PbF2 [#129] (compare: structure) was studied in RPBE against the same structure, where its RPBE energy above the lower-energy polymorph in the attempt's report equals 76 meV/atom.